At the DFT (PBEsol) level, PdAgGa2 intermetallic (space group P4/mmm) (remark: doubtful) shows a mean Fermi velocity of 8.676 10⁵ m/s.
At the r2SCAN meta-GGA level, MoPt3 intermetallic (space group Pm-3m) (biaxial ε_∥ = +1.5%, (001) plane) shows a density of states within about 0.2 eV of the Fermi level of 0.709 states/eV per atom, a spin polarisation near the Fermi level of 70.37 %, a largest spin moment on one atom of 1.703 μB, an energy relative to the unstrained cell of 6.480 meV/atom and a mean in-plane stress, positive in tension of 4.568 GPa.
At the r2SCAN meta-GGA level, MgCd2WN4 (magnesium cadmium tungsten nitride) (space group I-42m) shows a mean electron effective mass of 0.55 m_e.
According to r²SCAN+rVV10, Ti5Co4Al intermetallic (space group P4/mmm) has a density of states within about 0.2 eV of the Fermi level of 0.576 states/eV per atom, a spin polarisation near the Fermi level of 64.99 % and a largest spin moment on one atom of 1.478 μB.
At the HISS level, Fe2Al3Si (iron aluminum silicide) (space group Fd-3m) shows a computed band gap of 0.0 eV.
According to DFT (PBEsol), BaCoO2 (barium cobalt oxide) (space group Cmme) (biaxial ε_∥ = -0.75%, (010) plane) has a lattice constant a of 5.390 Å, a lattice constant b of 5.471 Å, a lattice constant c of 7.601 Å, a density of 6.763 g/cm³, a mean distance to the nearest neighbour of 2.136 Å and a shortest distance from Ba to its first shell of neighbours of 2.604 Å.
According to optB86b-vdW, Pd2MnGa intermetallic (space group Fm-3m) has a volume of 14 Å³/atom.
According to r2SCAN meta-GGA, BaCaBiBr (barium calcium bismuth bromide) (space group R-3m) (-4.5% [1-100] uniaxial strain, lateral dimensions fixed) has a hole mass (harmonic mean over directions) of 1.205 m_e, an energy relative to the unstrained cell of 12.63 meV/atom and a uniaxial stress, positive in tension of -2.192 GPa.
At the r²SCAN+D3(BJ) level, SbAsSe4 (space group P-1) (remark: doubtful) shows a hole mass (harmonic mean over directions) of 1.054 m_e.
At the r²SCAN+SOC level, Ti5Ga3 intermetallic (space group Cmmm) shows a density of states within about 0.2 eV of the Fermi level of 0.851 states/eV per atom.
At the r2SCAN meta-GGA level, PtIn2GeO6 (space group R3) (+1.2% uniaxial strain along [0001]) shows an energy relative to the unstrained cell of 0.649 meV/atom and a uniaxial stress, positive in tension of 1.464 GPa.
According to DFT (PBEsol), LiMgBN2 (space group I-4m2) has a formation energy of -0.9 eV/atom.
At the MS-B86bl level, ZnPbTeO6 (space group P312) shows a density of states within about 0.2 eV of the Fermi level of 0.240 states/eV per atom.
According to r2SCAN meta-GGA, BaFeSO6 (space group P312) has an elastic constant C44 of 42.00 GPa, a largest spin moment on one atom of 1.798 μB, a Poisson's ratio (Hill average) of 0.303, a longitudinal speed of sound in a polycrystal of 6.558 km/s, a transverse speed of sound in a polycrystal of 3.485 km/s and an elastic Debye temperature of 498.8 K.
According to vdW-DF2, HfW2S8 (space group P-3m1) has a mean electron effective mass of 0.83 m_e.
According to v2-sregTM, Y3Sc3AsS5 (space group Cm) has a density of states within about 0.4 eV of the Fermi level of 0.464 states/eV per atom.
According to r2SCAN meta-GGA, Cd2TaN3 (cadmium tantalum nitride) (space group C2/m) (+0.8% axial strain in the [100] direction) has an energy relative to the unstrained cell of 0.537 meV/atom and a uniaxial stress, positive in tension of 1.699 GPa.
At the r2SCAN meta-GGA level, KSmO2 (space group R-3m) (+2.25% uniaxial strain along [11-20], other dimensions held) shows a largest spin moment on one atom of 4.872 μB.
At the PET-OMat-S (machine-learned potential) level, CaWMnP2 (space group I-4m2) (+2% uniaxial strain along [100]) shows a volume of 18 Å³/atom.
At the DD-RSH-CAM level, dicesium uranyl tetrachloride (space group C2/m) (biaxial ε_∥ = +0.75%, (001) plane) shows a computed smallest direct gap of 7.097 eV.
At the GFN1-xTB (tight binding) level, Ga7N5P2 (space group I-4m2) (+2% axial strain in the [001] direction) shows an energy relative to the unstrained cell of 1.684 meV/atom and a uniaxial stress, positive in tension of 1.641 GPa.
At the DFT (PBEsol) level, Co6PtNi2 intermetallic (space group P-3m1) shows a density of 11.03 g/cm³, a mean distance to the nearest neighbour of 2.435 Å, a lattice constant a of 2.522 Å, a lattice constant c of 18.21 Å and a mean distance from the Co site to its 12 nearest neighbours of 2.497 Å.
At the HSE06 hybrid DFT level, Ba2Mg2Sb3 (barium magnesium antimonide) (space group C2/m) (+0.5% axial strain in the [001] direction) shows a computed smallest direct gap of 0.804 eV, an energy relative to the unstrained cell of 0.156 meV/atom and a uniaxial stress, positive in tension of 0.314 GPa.
At the r2SCAN meta-GGA level, MgHg5S6 (space group R32) (remark: doubtful) shows a computed band gap of 0.4 eV.